Q: What does rev-vdW-DF2 give for the reaction Al(C2H5)2Cl* → Al(C2H5)Cl* + C2H5* on Al/Ru-terminated RuAl(110) (remark: this method missed its lab check)?
A: The intrinsic activation energy of the surface step, from the adsorbed reactant is 0.19 eV and the E$_{TS}$ relative to the gas-phase reactant is -2.16 eV.

Task: estimate the harmonic transition-state theory on r2SCAN+rVV10//rev-vdW-DF2 result for the reaction CH3OH* → CH3O* + H* on Ru(10-15) precovered with 5.9 C2H5 per nm² (1.35 nm² cell) (remark: the same calculation in rev-vdW-DF2 missed its lab check on clean surfaces' barriers; the layer rearranges into a higher form than its reference, and a lower one may exist; the layer rearranges into a lower form than its reference; the layer has a lower arrangement that the search missed; the search may have missed a lower arrangement of the layer).
Answer: log₁₀(k_−1/s⁻¹), reverse step, per site with θ = 1 for each reacting adsorbate, T = 300 °C 4.2